Computed values

AlC$_2$Mn$_4$Sn in P$\bar{6}$m2, #187, (11$\bar{2}$0) facet, 7.3 Å thick film by LDA (remark: not the ground state) → work function Φ 4.19 eV
BaCuSn in P4/nmm, La substituting for Ba, 1 in 8 by PBEsol → N(E) within ~0.4 eV of E$_F$ 0.583 states/eV per atom
La$_3$MgZn$_4$ in R$\bar{3}$m, #166, (10$\bar{1}$0) facet, 5.8 Å thick film by HSE06 → work function Φ 3.12 eV
L12 AuCu$_3$ in Pm$\bar{3}$m, #221, Pb$_{Au}$ defect, 1-in-8 replacement by HSEsol → N(E) within ~0.4 eV of E$_F$ 0.221 states/eV per atom
N$_3$Sr$_2$Ta in C2/c, #15, As$_{N}$ defect (site 1 of 4), 1-in-12 replacement by DD-RSH-CAM → computed largest energy gap near the Fermi level 3.443 eV, computed HOMO-LUMO energy gap ΔE$_{HL}$ 3.443 eV
AlOCl, neutral O vacancy in a sheet, 24-atom cell, from the pure elements by r2SCAN → formation enthalpy 7.02 eV
Bi$_2$NTi$_6$ in P$\bar{3}$m1, #164 by PBEsol → computed E$_g$ 0.00 eV
CdSe$_4$TeZn$_4$ in R3m, #160, (11$\bar{2}$0) facet, 8.2 Å thick film by HISS+SOC → computed E$_g$ 2.65 eV